[r2SCAN meta-GGA] BeB2O4 in Cc: E_form = -2.68 eV/atom
[r2SCAN meta-GGA] GaZnMg2 in Fm-3m: calculated band gap = 0.00 eV
[DFT (PBE)] VK3OS3 in Cmc2_1: mean atomic volume = 28.7 Å^3/atom
[vdW-DF3-opt2] CaI2 in P-3m1: calculated band gap of the free-standing monolayer = 3.73 eV
[r2SCAN meta-GGA] InLuF6 in Imma: E_form = -3.53 eV/atom
[r2SCAN+rVV10] Zn2Mn3Li2As4 in I-42m: density ρ = 4.94 g/cc, ΔE vs. competing phases = 30 meV atom⁻¹, cohesive energy = 3.15 eV/atom
[HSE06 hybrid DFT] ZnTiN2 in Pna21: calculated band gap = 3.54 eV
[rev-vdW-DF2] Lu3SeI7 in P3m1: density ρ = 5.98 g/cc, ΔE vs. competing phases = 19 meV atom⁻¹
[r2SCAN meta-GGA] V3B4 in Immm: bulk modulus B = 293 GPa
[r2SCAN meta-GGA] ordered Mg0.5Cd0.5SiP2 in Pc: E_form = -0.41 eV/atom
[DFT (PBE)] GaPdLiF6 in P-31c: magnetic moment per atom = 0.00 μB per atom
[r2SCAN+U] Li4TiV3O8 in C2/m: mean atomic volume = 9.0 Å^3/atom